Computed values

bare Ru(0001), C atom (bonded to 3 H and C; one of 12 alike) of intact adsorbed Hf(OtBu)4, coverage 0.63 per nm² by r2SCAN+rVV10 => shortest C–H bond length 1.09 Å, maximum bond distance r$_{max}$(C–H) 1.10 Å, C–C bond length 1.52 Å, height h above the top non-H atom of the adsorbate-free slab 3.2 Å
bare AlN (10$\bar{1}$0) substrate, C atom (in C9H24HfN3; bonded to 3 H and C; one of 3 alike) of reacted Hf(NEtMe)4 (split into C9H24HfN3 (on Al and N) and C3H8N (on Al)), surface concentration Γ = 0.59 nm⁻² by r2SCAN+rVV10 (remark: other products may be lower) => shortest C–H bond length 1.09 Å, maximum bond distance r$_{max}$(C–H) 1.10 Å, C–C bond length 1.52 Å, height h above the top non-H atom of the adsorbate-free slab 2.6 Å